First-principles data

PBEsol gives the band of the Si-O stretch of OH bonded to Si (mixed with the bend of OH bonded to Si; motion of the slab's own bonds; one mode per cell) at the reacting site after the step O-HfCl3* + H → O-HfCl2* + HCl (earlier: HfCl4 binds at O-H and loses Cl as HCl) on SiO2(101) (α-cristobalite, 4.9 single silanols/nm²) (1.6 nm² cell) (remark: not checked against measurements; the product may have lower forms; less sure, as it couples to atoms that were held) an IR band intensity per simulation cell (electric field along the surface normal) of 33 km/mol.